crystal, case, theory, remark, result
protolytic elimination of CH₄ from In(CH₃)₂(NH₂) + NH₃ to form In(CH₃)(NH₂)₂ in the gas phase, -, transition-state theory with Eckart tunneling on ωB97M-V//ωB97X-D3(BJ), this method missed its lab check on rates, common logarithm of the high-pressure limiting rate coefficient in cm³ molecule⁻¹ s⁻¹ at 100 °C -26.0; common logarithm of the high-pressure limiting rate coefficient in cm³ molecule⁻¹ s⁻¹ at 200 °C -23.6; common logarithm of the high-pressure limiting rate coefficient in cm³ molecule⁻¹ s⁻¹ at 300 °C -21.8; common logarithm of the high-pressure limiting rate coefficient in cm³ molecule⁻¹ s⁻¹ at 400 °C -20.5
IrCl₃ on Zn-precovered Ir(111) (15.5 Zn/nm²), 1.03 nm² cell, rev-vdW-DF2, it may split as it lands, "d_min(Ir–Zn), adsorbate Ir to surface Zn 2.44 Å; d_min(Cl–Zn), adsorbate Cl to surface Zn 2.45 Å; maximum Ir-Cl bond length within the adsorbate 2.38 Å"